{"compound": "Pt2Ga2Al", "space_group": "P-3m1", "system": "(10-10) surface, 11.0 Å film", "method": "MS-PBEl", "remark": "doubtful: it includes the strain energy of another functional's geometry", "γ_surf [J/m²]": 1.65}